Computed values

wurtzite-phase Al0.67Sc0.33N in which arsenic occupies 2.08% of the anion positions, cell and ions relaxed to zero stress, one Al32Sc16N47As SQS cell, single ferroelectric domain | DFT-r2SCAN (remark: not checked against measurements) | piezoelectric constant e33: 2.31 C/m² | piezoelectric constant e31: -0.66 C/m² | piezoelectric constant e15: -0.23 C/m² | piezoelectric constant e31,f of a clamped film: -1.98 C/m²
the gas-phase dissociative electron attachment e⁻ + OsBr → Os + Br⁻ | r²SCAN-D4//ωB97X-D3(BJ) (remark: not checked against measurements; includes a large, rough spin-orbit shift) | thermochemical threshold energy at 0 K: 0.08 eV
amorphous InGaZnO4 of low density (5.24 g/cm³), In atom (bonded to 6 O; 3.96 Å from the defect) at interstitial H (charge -1; as a hydroxyl; nearest metals Zn at 2.5 Å, Ga at 2.5 Å, In at 2.6 Å, In at 2.7 Å and Zn at 3.0 Å) | DFT-r2SCAN (remark: such values missed their lab check, which had only other elements; a learned potential made the glass; metals trap two of the electrons, and in HSE06 such forms are almost never as stable as charge +1; includes a lasting rearrangement of the glass) | quadrupole coupling C_Q of ¹¹⁵In: -235 MHz | field-gradient asymmetry η: 0.47
gas-phase reaction SbH2Me → SbH + CH4 | transition-state theory on CCSD(T)//PBE0-D3(BJ) (remark: not checked against measurements; the products need a change of spin) | log10 of the high-pressure rate constant in s⁻¹ (200 °C): -7.1 | log10 of the high-pressure rate constant in s⁻¹ (300 °C): -3.5 | log10 of the high-pressure rate constant in s⁻¹ (400 °C): -0.9
a free-standing (111) film of 5 cation layers cut from polar orthorhombic (Pca21) ZrO2, polar axis c, with 2 × (O replaced by 2 F) on each face per 46 Å² cell | r²SCAN+rVV10 (remark: not checked against measurements; it may have no barrier to the lower form; only metastable) | polar displacement in the film's middle as a share of the bulk's (along the bulk's direction): 63 % | polar displacement of the cations relative to the anions in the film's middle (in-plane magnitude): 0.185 Å | polar displacement of the cations relative to the anions in the film's middle (toward the positive face): 0.056 Å
reaction AlH3(N(CH3)3)* → AlH2(N(CH3)3)* + H* on Al/Ni-terminated NiAl(110) precovered with 3.2 CH2CHCH2 per nm², 0.94 nm² of surface per periodic cell | harmonic transition-state theory on r²SCAN+rVV10//rev-vdW-DF2 (remark: the same calculation in rev-vdW-DF2 missed its lab check on clean surfaces' barriers; may be too fast, as any rise to the separated fragments isn't counted) | log10 of the forward rate constant in s⁻¹ (200 °C): 11.7 | log10 of the forward rate constant in s⁻¹ (300 °C): 11.9 | log10 of the forward rate constant in s⁻¹ (400 °C): 12.1 | log10 of the reaction probability per collision from the gas (300 °C, if the layer doesn't block it): 0.0
gas-phase dissociative ionization e⁻ + PH2(OEt) → PH(OEt) + H⁺ + 2 e⁻ | B2GP-PLYP-D3(BJ)//ωB97X-D3(BJ) (remark: not checked against measurements) | thermochemical threshold energy at 0 K: 16.78 eV
cubic molybdenum (Im-3m), freestanding 1.01-nm-diameter nanowire oriented along the [100] direction, longitudinal transport at 300 K, 16 atoms per period | PBEsol + non-self-consistent spin-orbit coupling on rescaled r²SCAN geometries (remark: not checked against measurements) | ballistic conductance (Fermi level shifted by -0.2 eV): 9.81 G₀ | ballistic conductance (Fermi level shifted by -0.1 eV): 11.8 G₀ | ballistic conductance (Fermi level shifted by +0.1 eV): 11.8 G₀ | ballistic conductance (Fermi level shifted by +0.2 eV): 15.9 G₀
calcium- and zirconium-codoped wurtzite AlN, with 16.7% and 16.7% of cation sites occupied, respectively, (0001) layer biaxially strained by +1%, one Al32Ca8Zr8N48 quasirandom cell, no configurational averaging | r²SCAN+rVV10 | volume per cation site: 24.58 Å³ | c/a ratio: 1.525 | mean internal parameter u: 0.3950 | mean in-plane stress (positive if tensile): 2.7 GPa
monoclinic HfO2 (P21/c), Ta on Hf's site | DD-RSH-CAM (remark: spin-orbit coupling matters here, and is left out; less sure for a partly filled d or f shell; this method missed its lab check) | transition level above valence band (+1/0): 5.21 eV | transition level below conduction band (+1/0): 1.57 eV | transition level above valence band (0/-1): 5.85 eV | transition level below conduction band (0/-1): 0.93 eV
reaction Al(C2H5)(Cp)* → Al(C2H5)* + (Cp)* on Al/Co-terminated CoAl(110) | harmonic transition-state theory on optB88-vdW//rev-vdW-DF2 (remark: the same calculation in rev-vdW-DF2 missed its lab check on barriers) | log10 of the forward rate constant in s⁻¹ (200 °C): 9.2 | log10 of the forward rate constant in s⁻¹ (300 °C): 10.0 | log10 of the forward rate constant in s⁻¹ (400 °C): 10.5 | log10 of the backward rate constant in s⁻¹ (300 °C, per site at unit coverages): 10.5
glassy In2O3, O atom (bonded to 3 In; 2.79 Å from the defect) at interstitial H (charge -1; as a hydroxyl; nearest metals In at 2.6 Å, In at 2.7 Å, In at 2.7 Å, In at 3.2 Å and In at 3.2 Å) | DFT-r2SCAN (remark: not checked against measurements; a learned potential made the glass; it may ionize in a larger cell; metals trap two of the electrons, and in HSE06 such forms are almost never as stable as charge +1; includes a lasting rearrangement of the glass; without the cell's charged background, about 0.2 eV higher per unit of positive charge; with the core hole its sign may differ) | initial-state O 1s binding-energy shift (relative to its element's mean in the defect-free film): 0.11 eV | initial-state O 1s binding-energy shift (relative to the same atom without the defect): 0.34 eV